Calculated properties

DFT-r2SCAN predicts that a Si dangling bond (backed by two Si and one O) with P in place of the Si near the interface of HfO2/SiO2 on Si(001) (0.5 Å into the Si from interface 4, the lower (001) face of Si against SiO2) (remark: one site in one model; not checked against measurements) has a passivation reaction energy (negative if exothermic) exchanging atoms with black P and Si (Fermi level at mid-gap of Si) of -0.33 eV. HISS predicts that a Si dangling bond (backed by two N and one O) with P in place of the Si near the interface of Si4O5N2 on Si(001) (depth in a-Si$_4$O$_5$N$_2$ = 1.9 Å, relative to interface 1) (remark: one site in one model; not checked against measurements) has a passivation reaction energy (negative if exothermic) exchanging atoms with black P and Si (Fermi level at mid-gap of Si) of 1.27 eV.